Calculated properties

MnRhPdZn intermetallic in F-43m, No. 216 by r²SCAN => 400–700 nm absorption cross section per volume of a sphere in water in the small-particle limit 15 μm²/μm³, 700–1350 nm absorption cross section per volume of a sphere in water in the small-particle limit 5.0 μm²/μm³
calcium zinc germanide (CaZn$_2$Ge$_2$) in C2/m, No. 12 by r²SCAN => worst-axis ρ$_{0λ}$ 91.9 ×10⁻¹⁶ Ω m²
BaIn3Bi2 in C2/m by r2SCAN+rVV10 => closest In–In contact distance 2.91 angstrom, In–Bi nearest-neighbor distance 3.03 angstrom, Ba–In nearest-neighbor distance 3.56 angstrom
AuCN in P6mm by r2SCAN+rVV10 => volume 16.2 Å3/atom
cesium rubidium sodium arsenide (Cs$_4$RbNaAs$_2$) in P-6m2, No. 187 by HSE => calculated direct band gap 0.77 eV, calculated E$_g$^SOC 0.38 eV
KTbC$_2$O$_6$ in C2/c, No. 15 by HSE (remark: 4f levels left out) => calculated direct band gap 6.20 eV
CoIr$_2$ intermetallic in P-3m1, No. 164 by r²SCAN (remark: metallic, and in good metals electrons carry most of the heat) => K/μ 1.76, speed of sound (longitudinal) 5.45 km s⁻¹, transverse sound velocity 3.10 km s⁻¹, mean sound speed 3.45 km s⁻¹, Debye temp. 434 K, κ$_{min}$ 1.2 W/(m K)
C$_{13}$H$_{10}$N$_2$O$_3$ in P-1, No. 2 by r2SCAN+rVV10 => m$_h$ at 18° to [100] 5.2 mₑ, hole mass 18° off the (010) normal 12 mₑ
zirconium palladium phosphide (ZrPdP) in Pnma, No. 62 by r²SCAN => interband ε$_2$ averaged over 800–2500 nm 24
V6RuIr5 in Cmmm by r²SCAN => number of electrons in occupied 3d states per V atom 3.8, occupied V 3d band center relative to the Fermi level -2.27 eV, number of electrons in occupied 4d states per Ru atom 7.3, occupied Ru 4d band center relative to the Fermi level -2.82 eV, number of electrons in occupied 5d states per Ir atom 7.9, occupied Ir 5d band center relative to the Fermi level -3.59 eV
C$_{20}$H$_{22}$O$_6$ in C2, No. 5 by r2SCAN+rVV10 shifted to the HSE06 gap => zero-frequency electronic refractive index 1.70, optical permittivity ε$_{opt}$ 2.89, refractive index at 589 nm 1.73, long-wavelength birefringence 0.072, double refraction for 589 nm light 0.079, V-number 36
Y$_2$ThRu$_3$ intermetallic in P-3m1, No. 164 by r²SCAN => lightness (L*) 73, CIELAB red-green coordinate a* 0.00, CIELAB yellow-blue coordinate b* 1, CIELAB chroma C* 1
La$_4$Co$_3$ intermetallic in R-3m, No. 166 by r²SCAN => enthalpy of formation 0.08 eV per atom
AgAsF$_7$ in Imma, No. 74 by r²SCAN => splitting between the top valence band and the next same-spin band 0.10 eV
zirconium copper phosphide (ZrCuP) in P4/nmm, No. 129 by r²SCAN => real dielectric function ε$_1$(633 nm) 4.2, ε″(633 nm) 20
barium neodymium oxide (BaNd$_2$O$_4$) in Pnma, No. 62 by r²SCAN => average QTAIM atomic volume of Ba 23.4 Å³, average QTAIM atomic volume of Nd 16.9 Å³, average QTAIM atomic volume of O 15.8 Å³
AuZn intermetallic in P2$_1$3, No. 198 by r²SCAN => number of electrons in occupied 5d states per Au atom 9.8, occupied Au 5d band center relative to the Fermi level -4.99 eV, number of electrons in occupied 3d states per Zn atom 10, occupied Zn 3d band center relative to the Fermi level -7.65 eV
lithium barium silicide (LiBa$_2$Si$_3$) in Fddd, No. 70 by r²SCAN => average QTAIM atomic volume of Li 4.2 Å³, average QTAIM atomic volume of Ba 29.7 Å³, average QTAIM atomic volume of Si 32.9 Å³
(NH4)2HgCl4·H2O in Pbam by r2SCAN+rVV10 => average QTAIM atomic volume of N 14.4 Å³, average QTAIM atomic volume of H 2.6 Å³, average QTAIM atomic volume of Hg 22.2 Å³, average QTAIM atomic volume of O 17.7 Å³, average QTAIM atomic volume of Cl 31.1 Å³
frolovite (CaB$_2$O$_8$H$_8$) by r2SCAN+rVV10 => bulk modulus B$_0$ 51 GPa
copper technetium oxide (CuTc$_2$O$_8$) in P-1, No. 2 by r2SCAN+rVV10 => CBM effective mass 11.00 mₑ
PuAcO$_5$H in C2/c, No. 15 by r2SCAN shifted to the HSE06 gap => index of refraction along b at a wavelength of 589 nm 2.06, refractive index at 589 nm at 49° to the c axis 2.19, refractive index at 589 nm in a direction 40° from the a axis 2.24
Zr2Mn3Al in P63/mmc by r²SCAN => net magnetization 0.00 μB per atom
rubidium plutonium chloride (RbPuCl$_5$) in C2/c, No. 15 by r2SCAN+U => net magnetization 0.57 μB per atom